rhombohedral NScTi2 (R3m) by DFT-PBEsol -> heat of formation -1.0 eV atom⁻¹
rhombohedral Ge2Pt2Si (R3m) by SCAN (remark: doubtful: it includes the strain energy of another functional's geometry) -> heat of formation 0.0 eV atom⁻¹
rhombohedral AuPd2V (R-3m) by SevenNet-0 (machine-learned potential) -> heat of formation -0.2 eV atom⁻¹
Sr5Se4Te (I4/m) by rVV10 -> heat of formation -2.0 eV atom⁻¹
tetragonal GaLaNPt (P4/nmm) by DFT-HSE06 (remark: doubtful: it includes the strain energy of another functional's geometry) -> heat of formation -1.1 eV atom⁻¹
orthorhombic BiNaS2 (Cmmm) by DFT-PBEsol -> heat of formation -0.8 eV atom⁻¹
monoclinic Mo3SSe3Te2 (Cm) by rev-vdW-DF2 -> heat of formation -0.4 eV atom⁻¹
trigonal Pt2S4Se2W (P3m1) by r2SCAN+rVV10 -> heat of formation -0.5 eV atom⁻¹